Ni2MoZrSi4 [P4mm] was studied in DFT (r2SCAN), where its density of states within about 0.2 eV of the Fermi level equals 0.692 states/eV per atom. Within hybrid DFT (HSE06), CoIr5Si3 [I-4m2] is found to have a density of states within about 0.2 eV of the Fermi level of 0.352 states/eV per atom. Within DFT (r2SCAN), tantalum [Fd-3m] is found to have a density of states within about 0.2 eV of the Fermi level of 1.036 states/eV per atom and an energy relative to the Cccm structure of 7.190 meV/atom. Within rMS-RPBEl, V2TiS4Se2 [P3m1] (on the lattice of V2CrS4Se2) is found to have a density of states within about 0.2 eV of the Fermi level of 0.338 states/eV per atom, a spin polarisation near the Fermi level of -32.47 % and a largest spin moment on one atom of 0.940 μB. Within hybrid DFT (HSE06), Ag4SrSb4 [I4/m] is found to have a density of states within about 0.2 eV of the Fermi level of 0.209 states/eV per atom. Within DFT (r2SCAN), TiGa2InP4 [P-42m] (fixed InGa2AlP4 cell) is found to have a density of states within about 0.2 eV of the Fermi level of 0.242 states/eV per atom, a spin polarisation near the Fermi level of 93.27 % and a largest spin moment on one atom of 0.758 μB. Within hybrid DFT (HSE06), NbNi2Fe [P4/mmm] is found to have a density of states within about 0.2 eV of the Fermi level of 0.405 states/eV per atom, a spin polarisation near the Fermi level of -43.33 % and a largest spin moment on one atom of 3.137 μB. ZnLa2Sb4 [P-4m2] was studied in DFT (PBEsol), where its density of states within about 0.2 eV of the Fermi level equals 0.366 states/eV per atom. CoFePI [Pmm2] was studied in DFT (r2SCAN), where its density of states within about 0.2 eV of the Fermi level equals 0.517 states/eV per atom and its mean Fermi velocity equals 3.185 10⁵ m/s. ordered Zr0.5Ti0.5Co [Fm-3m] (biaxially strained by -0.8% in the (111) plane) was studied in WC, where its density of states within about 0.2 eV of the Fermi level equals 1.105 states/eV per atom, its mean Fermi velocity equals 2.787 10⁵ m/s, its spin polarisation near the Fermi level equals 12.91 % and its largest spin moment on one atom equals 0.852 μB. Al2Rh3Pt3 [Pmmm] was studied in DFT (PBEsol), where its density of states within about 0.2 eV of the Fermi level equals 0.715 states/eV per atom, its shear modulus (Hill average) equals 112.1 GPa, its Young's modulus (Hill average) equals 292.5 GPa, its Poisson's ratio (Hill average) equals 0.305, its longitudinal speed of sound in a polycrystal equals 5.332 km/s and its transverse speed of sound in a polycrystal equals 2.826 km/s. Within SCAN+rVV10, AlAgY [C2/m] is found to have a density of states within about 0.2 eV of the Fermi level of 0.499 states/eV per atom.